Computed values

When orthorhombic Sr2HfS4 (Pbca, No. 61) (spin polarisation off) is calculated with r2SCAN+rVV10, the calculated density is 4.46 g/cm3 and the E_coh is 5.43 eV/atom.

When orthorhombic Pb15TiO17 (Pmm2, No. 25) is calculated with DFT (r2SCAN), the magnetic moment per atom is 0.00 μB/atom.

We ran r2SCAN+rVV10 on the (310) face of orthorhombic Cu2GeSe2S (Cmc21, No. 36) and found that its γ_surf is 0.48 J/m^2.

We ran DFT (r2SCAN) on orthorhombic CaZrO3 (Pnma, No. 62) and found that its stabilization energy due to electron self-trapping is 0.04 eV, its electron polaron level depth (E_CBM − ε_pol) is 0.78 eV and its self-trapping energy E_ST of an electron polaron on a metal or metalloid atom is 0.04 eV.

We ran DFT (r2SCAN) on monoclinic La18Mn8AuSb36 (C2, No. 5) (remark: the magnetic order is undecided) and found that its magnetic moment per atom is 0.57 μB/atom.

We ran DFT (PBEsol) on tetragonal ordered Ta0.375Nb0.625 (P4/mmm, No. 123) (remark: 61% if the elements aren't told apart) and found that its percentage area of the main crystallographic form in the equilibrium habit is 40 %.

When Sc4ZrN4 (I4/m) is calculated with DFT (r2SCAN), the G is 125 GPa and the elastic modulus is 303 GPa.

When the (100) face of triclinic Ag5Au3S4 (P1, No. 1) is calculated with DFT (r2SCAN), the γ_surf is 0.22 J/m^2.

We ran the study of doping limits (r2SCAN, against HSE06's band edges) on Ba2CuO2I (P21/m) and found that its depth of the n-type pinning level below the bottom of the conduction band is 0.97 eV.

When tetragonal Pt8Sb (I4/mmm, No. 139) is calculated with DFT (r2SCAN), the ΔE_f is -0.09 eV/atom.

When the (11-24) face of hexagonal SrAcIn (P63/mmc, No. 194) is calculated with DFT (r2SCAN), the γ_surf is 0.70 J/m^2.

When rock-salt SrS is calculated with hybrid DFT (HSE06), the ΔE_f is -2.33 eV/atom. Experiment gives it a formation enthalpy of -452.3 kJ/mol, or -2.344 eV/atom (298 K).